DFT results

Crystal, Symmetry, System, Theory, Remark, Result
(010) monoclinic PdPtSe2Te2 surface, P2_1/c, slab thickness = 9.8 Å, TASK, -, WF 4.8 eV
(11-20) rhombohedral ordered Sn0.2Ge0.8S0.4Te0.6 surface, R3m, slab thickness = 8.1 Å, SOGGA, -, ionization potential 4.7 eV
MgHg3Se2Te2, Cmm2, "neutral Hg-on-Mg antisite, 32-atom cell, from the pure elements", DFT-LDA, -, formation energy 1.7 eV
skutterudite BaRu4Sb12, -, "Mn on the Ru site (Mn(Ru)), 1-in-8 replacement", r²SCAN, -, unit cell dimension a 9.399 Å; average bond length at the dopant site (6 nearest neighbors) 2.726 Å; ΔV_atom/V_atom 0.671 %
TiAl2, Cmmm, "Pt substituting for Al (site 1 of 3), 1 in 24", optPBE-vdW, -, density of states within about 0.4 eV of the Fermi energy 0.506 states/eV per atom
tetragonal NbRh3Ti2, P4/mmm, "neutral vacancy on the Rh sublattice (V(Rh)) (14-fold site), 24-atom simulation cell", rMS-RPBEl, -, density of states within about 0.4 eV of the Fermi energy 0.774 states/eV per atom
orthorhombic IrTa4W3, Pmmm, -, GGA-PBEsol, -, density of states within about 0.4 eV of the Fermi energy 0.519 states/eV per atom
orthorhombic AsB3P2, Pmm2, "Be on the B site (Be(B)) (site 2 of 4), 1-in-12 replacement", rSCAN, doubtful: it includes the strain energy of another functional's geometry, substitutional energy 1.0 eV
(100) orthorhombic NiO3Se surface, Pnma, slab thickness = 5.8 Å, r²SCAN, not the ground state, E_vac − E_CBM 5.3 eV
PdSeS, P213, -, GGA-PBEsol, -, density of states within about 0.4 eV of the Fermi energy 0.588 states/eV per atom
tetragonal O5Ti4, I4/m, "W on the Ti site (W(Ti)), 1-in-16 replacement", r2SCAN+SOC, doubtful: it includes the strain energy of another functional's geometry, substitutional energy 4.7 eV
tetragonal BiPd9V2, P4/mmm, "neutral Bi-on-vanadium antisite (Bi(V)), supercell size: 24 atoms, reference: pure elements", r²SCAN, doubtful: it includes the strain energy of another functional's geometry, formation energy 0.5 eV
triclinic C3NH5Br, P-1, "isolated sheet, number of layers: 2", r2SCAN+D3(BJ), doubtful, effective mass of electrons 2.87 m_0
rhombohedral HfS3Se3Sn2, R3, "isolated sheet, number of layers: 1", r2SCAN+D3(BJ), doubtful, E_vac − E_CBM 5.6 eV
Pt3Cu4, R3m, "(11-20) surface, 5.3 Å film", r²SCAN, -, WF 4.9 eV
Ta2PdAl3, P63/mmc, "(10-10) surface, 4.5 Å film", HISS, -, WF 4.4 eV
Cd2Zn4S3Se3, Pm, -, r²SCAN, -, unit cell dimension a 6.987 Å; cell length b 3.987 Å; c-axis lattice parameter 9.891 Å
TaRuP, Pnma, "neutral Ru-on-Ta antisite, 24-atom cell", HSE, -, density of states within about 0.4 eV of the Fermi energy 0.239 states/eV per atom
Hf3Pd2NiGaAl2, -, "(010) film, about 12 Å thick ({10-10} on the underlying hexagonal axes), with Au for the outermost Pd", GGA-PBEsol, -, mean nearest-neighbor separation 2.589 Å; geometric thickness (center to center of the outermost atoms) 10.55 Å; nearest-neighbor distance between a substituted site and the rest of the film 2.662 Å
tetragonal ordered Hf0.5Ti0.5Rh3, P4/mmm, "neutral vacancy on the Hf sublattice (V(Hf)), supercell size: 32 atoms, reference: pure elements", r2SCAN+rVV10+SOC, -, formation energy 5.6 eV
orthorhombic Co3NiSi2, Pmn2_1, "neutral Ni-on-Si antisite (Ni(Si)) (next to 8 Co and 2 Ni), supercell size: 24 atoms, reference: pure elements", r²SCAN, -, formation energy 1.9 eV
AgSn2TeSe3, R-3m, "neutral Sn-on-Te antisite, 28-atom cell, from the pure elements", MACE-MPA-0 (machine-learned potential), -, formation energy 0.8 eV
Ca6O5F, C2/m, "(010) surface, 15.2 Å film", HSE, doubtful: it includes the strain energy of another functional's geometry, surface energy per unit area 0.8 J/m^2
CsCl-type RuSi, Pm-3m, "Sb substituting for Ru, 1 in 16", r²SCAN, -, unit cell dimension a 2.951 Å; average bond length at the dopant site (8 nearest neighbors) 2.707 Å; ΔV_atom/V_atom 3.597 %
hexagonal AsC2Cr4Ge, P-6m2, -, HSE, -, net spin moment 1.2 μB/atom
orthorhombic Cd5Rh2, Pbam, "neutral Ar interstitial (Ar(i)), 28-atom simulation cell", r²SCAN, -, maximum host-atom displacement 0.292 Å
tetragonal As2Np, P4/nmm, "neutral vacancy on the Np sublattice (V(Np)), 24-atom simulation cell", r²SCAN, doubtful, net spin magnetization integrated over the cell 19.86 μB
tetragonal GeO8Zr3, I-42m, -, GGA-PBEsol, -, calculated width of the largest electronic gap close to E_F 4.062 eV; calculated HOMO-LUMO gap 4.062 eV
triclinic Ca3Ir2Sr2, P-1, -, GGA-PBEsol, -, atomic volume 28 Å³ per atom
trigonal Mg2Pd3Sb, P-3m1, -, DFT-LDA, -, calculated band gap 0.0 eV
rhombohedral ordered In0.5Ga0.5P, R-3m, "neutral vacancy on the In sublattice (V(In)), supercell size: 32 atoms, reference: pure elements", AM05, doubtful: it includes the strain energy of another functional's geometry, formation energy 2.1 eV
trigonal ordered W0.5Mo0.5Se1.5Te0.5, P-3m1, "Sb on the Te site (Sb(Te)), 1-in-8 replacement", r2SCAN+D3(BJ), -, substitutional energy 1.2 eV